Task: estimate the r2SCAN result for hexagonal ZnPd3La3P2 (P6_3/mmc).
Answer: E_f -1.16 eV per atom

Task: estimate the r2SCAN+U result for Na2OsVO6 (C2/m).
Answer: E_f -1.91 eV per atom

Task: estimate the r2SCAN+U result for tetragonal CoTl3Cl5 (I4/mcm).
Answer: E_f -1.16 eV per atom

Q: What does r2SCAN give for rhombohedral GaLi3H6 (R-3)?
A: The E_f is -0.21 eV per atom.

Task: estimate the r2SCAN result for orthorhombic Ga2Na (Imma).
Answer: E_f -0.20 eV per atom

Task: estimate the r2SCAN+rVV10 result for orthorhombic RhTeCl (Pmmn).
Answer: E_f -0.65 eV per atom

Q: What does r2SCAN+rVV10 give for orthorhombic NbAgRb2S4 (Fddd)?
A: The E_f is -1.16 eV per atom.

Task: estimate the r2SCAN+U result for trigonal Mn2Sb2O7 (P3_121).
Answer: E_f -1.81 eV per atom

Task: estimate the r2SCAN result for La6Mn4P4O7 (Pccm).
Answer: E_f -2.54 eV per atom

Task: estimate the HSE06 result for monoclinic FeCuKF6 (Cc).
Answer: E_f -2.49 eV per atom

Task: estimate the PBE result for orthorhombic CaGe2F6 (Pnnm).
Answer: E_f -2.73 eV per atom

Task: estimate the r2SCAN result for Li7GdAg2 (C2/m).
Answer: E_f -0.06 eV per atom